Computed values

DFT (r2SCAN) run on a Si dangling bond (backed by two Si and one O) with As in place of the Si near the interface of SiO2 on Si0.75Ge0.25(001) strained to Si, 0.8 Å into the Si0.75Ge0.25 from interface 2 (remark: one site in one model; shallow levels aren't counted) finished: defect charge q stable over the whole Si0.75Ge0.25 bandgap = 0.00 e